Computed values

Crystal & Symmetry & Theory & Result \\
\hline
MnAg2Au9 & P4/mmm, tetragonal & r²SCAN + spin-orbit coupling & orbital moments (spins along a, Mn) -0.002 μB; orbital moments (spins along c, Mn) -0.001 μB \\
HfZrMnCo & P4mm, tetragonal & r²SCAN + spin-orbit coupling & orbital moments (spins along c, Hf) -0.037 μB; orbital moments (spins along c, Zr) -0.017 μB; orbital moments (spins along a, Hf) -0.023 μB; orbital moments (spins along a, Zr) -0.015 μB \\
Y2Fe2Ir3B4 & Fmmm & r²SCAN + spin-orbit coupling & orbital moments (spins along c, B) -0.001 μB; orbital moments (spins along b, Fe) 0.019 μB; orbital moments (spins along b, B) -0.007 μB \\
TiFeNiPt & Pmmm & r²SCAN + spin-orbit coupling & orbital moments (spins along c, Ti) -0.015 μB; orbital moments (spins along c, Fe) 0.057 μB; orbital moments (spins along c, Ni) -0.002 μB; orbital moments (spins along b, Ti) -0.011 μB; orbital moments (spins along b, Fe) 0.063 μB \\
WNi2Rh3 & Cmmm, orthorhombic & r²SCAN + spin-orbit coupling & orbital moments (spins along c, W) 0.012 μB; orbital moments (spins along a, W) 0.005 μB \\
Zr6FeSe2 & P-62m, hexagonal & r²SCAN + spin-orbit coupling & orbital moments (spins along c, Fe) 0.065 μB; orbital moments (spins along [210], Fe) 0.036 μB \\
ZrFe6Ge6 & P6/mmm, hexagonal & r²SCAN + spin-orbit coupling & orbital moments (spins along c, Fe) 0.057 μB; orbital moments (spins along a, Fe) 0.059 μB \\
Fe4Ni5Pt4 & I4/m, tetragonal & r²SCAN + spin-orbit coupling & orbital moments (spins along c, Fe) 0.064 μB; orbital moments (spins along c, Pt) 0.084 μB; orbital moments (spins along a, Fe) 0.063 μB; orbital moments (spins along a, Pt) 0.087 μB \\
SrMnAs2 & P4/nmm, tetragonal & r²SCAN + spin-orbit coupling & orbital moments (spins along c, Mn) 0.018 μB; orbital moments (spins along a, Mn) 0.015 μB \\
CrPdAl2 & P4/mmm, tetragonal & r²SCAN + spin-orbit coupling & orbital moments (spins along c, Cr) -0.006 μB; orbital moments (spins along a, Cr) -0.007 μB \\
Hf3Fe2Ag & P4/mmm, tetragonal & r²SCAN + spin-orbit coupling & orbital moments (spins along a, Fe) 0.028 μB \\
CrBe2 & P63/mmc, hexagonal & r²SCAN + spin-orbit coupling & orbital moments (spins along c, Cr) -0.007 μB; orbital moments (spins along a, Cr) -0.008 μB \\